Within DFT (r2SCAN), the F-decorated V_N near the interface between Si3N4 and the polar GaN surfaces (6.0 Å into the GaN from interface 2, the N face, (000-1), of GaN against Si3N4) (remark: one site in one model; not checked against measurements) is found to have a fluorine binding energy (positive when bound, relative to the free atom) for a charge-conserving reaction at q = +1 of 3.94 eV, a fluorine binding energy (positive when bound, relative to the free atom) for a charge-conserving reaction at q = 0 of 4.60 eV, a F BE w.r.t. isolated atom (Fermi level at GaN VB maximum, positive = bound) of 6.22 eV, a binding energy with respect to free atomic fluorine for a mid-gap Fermi level in GaN (positive means favourable) of 5.04 eV and a BE w.r.t. free F atom (positive = bound, E_F at GaN CB edge) of 4.54 eV.

hydroxylated α-Al2O3(1-102) with 4.1 terminal OH and 4.1 bridging OH per nm², with CF2 adsorbed (coverage 0.82 per nm², reacted: split into CF (on Al and O) and F (on Al), 1 C-F bond opened) was studied in rev-vdW-DF2//r2SCAN+rVV10 (remark: not checked against measurements; other products may be lower), where its adsorption energy of the reacted state relative to the gas-phase molecule (negative if exothermic) equals -3.62 eV.

Within rev-vdW-DF2, the CHOH adsorbate on Mo(110) precovered with ethylcyclopentadienyl at an areal density of 2.3 nm⁻² (1.75 nm² cell) is found to have a shortest adsorbate-to-substrate C–Mo bond distance of 2.10 angstrom, a shortest adsorbate-to-substrate H–Mo bond distance of 2.09 angstrom, a shortest adsorbate-to-substrate O–Mo bond distance of 2.32 angstrom, a d(C–H) in the adsorbate of 1.15 angstrom, a d(C–O) in the adsorbate of 1.48 angstrom and a d(O–H) in the adsorbate of 0.98 angstrom.

Within harmonic transition-state theory on rev-vdW-DF2, the reaction NH3* → NH2* + H* on Ir(111) precovered with 1.9 (Cp) per nm² (1.61 nm² cell) (remark: this method missed its lab check on clean surfaces' barriers; the layer has a lower arrangement that the search missed; any barrier to entering the layer is left out) is found to have a log10(s_r) at 300 °C, with s_r the reactive sticking coefficient without blocking by the layer of -3.7.

Within DFT (PBEsol), a freestanding 0.68 nm (111) film of Pt (platinum) in Fm-3m, No. 225 (3 atomic layers, with 7.5 N atoms/nm² adsorbed in an ordered layer on the top face, 300 K, current along [1-21]) (remark: not checked against measurements; the adsorbed layer is unstable against desorbing as molecules) is found to have a ballistic electrical conductance per unit transverse length of 9.11 G₀/nm, a ballistic conductance per unit cross-sectional area of 1.04 ×10¹⁵ S/m², a ballistic conductance per unit area normalised by its bulk value of 0.481, a (σ/τ)/(σ/τ)_bulk at equal constant τ of 0.322 and a fraction of the adsorbate-free film's ballistic conductance along the same lattice direction of 0.576.

Within harmonic transition-state theory on r2SCAN+rVV10//rev-vdW-DF2, the reaction AlCpI2* → AlCpI* + I* on Al/Rh-terminated RhAl(110) (remark: the same calculation in rev-vdW-DF2 missed its lab check on barriers; an adsorbate's ring lies on the surface, and has nearly left its metal) is found to have a base-10 logarithm of the forward reaction rate constant in s⁻¹ at 200 °C of 10.3, a base-10 logarithm of the forward reaction rate constant in s⁻¹ at 300 °C of 10.7, a base-10 logarithm of the forward reaction rate constant in s⁻¹ at 400 °C of 11.0 and a common logarithm of the rate constant of the back reaction in s⁻¹ per site, at 300 °C and unit coverages of 5.6.

Within binary-encounter-Bethe (BEB) theory on G0W0 levels//ωB97X-D3(BJ), gaseous AsH2(SH) (name: (sulfanyl)arsine) (remark: not checked against measurements) is found to have a Maxwellian-averaged ionization rate coefficient at an electron temperature of 2 eV of 3.8e-16 m³/s, a Maxwellian-averaged ionization rate coefficient at an electron temperature of 3 eV of 2.9e-15 m³/s, a Maxwellian-averaged ionization rate coefficient at an electron temperature of 5 eV of 1.7e-14 m³/s and a Maxwellian-averaged ionization rate coefficient at an electron temperature of 10 eV of 7.9e-14 m³/s.

Within r2SCAN-D4/SMD//B3LYP-D4, the In-As bond-breaking step in wet etching of InAs (modeled by the In(OH)2(H2O)-AsH2 cluster) by liquid water (6 further explicit waters, in pure water, hydrolysis) (remark: this method missed its lab check; includes the metal's uptake of water; the metal may hold too few waters) is found to have a ΔG_RC relative to isolated reactants (T = 25 °C) of -29.7 kJ mol⁻¹, a Gibbs energy of the first transition state relative to the separated reactants, 2 H transfers, 25 °C of 62.0 kJ mol⁻¹, a ΔG of INT relative to isolated reactants at 25 °C (bond uncleaved, no new non-water ligand on the metal) of 12.3 kJ mol⁻¹, a Gibbs energy at 25 °C of the second transition state, where the indium–arsenic bond breaks, referenced to infinitely separated reactants of 20.7 kJ mol⁻¹ and a product-complex free energy at 25 °C, referenced to the free reactants of 14.5 kJ mol⁻¹.